SnGe₄Pb (No. 5)
functional: PBEsol
mean distance from the Pb site to its 4 nearest neighbours: 2.855 Å

Cd5Pb3Te8 (Cm)
functional: PBE
mean distance from the Pb site to its 4 nearest neighbours: 3.171 Å

Pb₃Si₃N₈ (No. 6)
functional: PBEsol
mean distance from the Pb site to its 4 nearest neighbours: 2.137 Å

SnGe₆Pb (No. 6)
functional: PBE
mean distance from the Pb site to its 4 nearest neighbours: 2.707 Å

PbSi₃Ge₄ (No. 8)
functional: r2SCAN
mean distance from the Pb site to its 4 nearest neighbours: 2.629 Å

ordered Sn₁.₅Si₁.₅Pb₂ (No. 8)
functional: PBEsol
mean distance from the Pb site to its 4 nearest neighbours: 2.876 Å

Pb₂LaTaO₆ (No. 12)
functional: PBEsol
mean distance from the Pb site to its 4 nearest neighbours: 2.498 Å

Cd₅PbS₆ (No. 8)
functional: r2SCAN
mean distance from the Pb site to its 4 nearest neighbours: 2.818 Å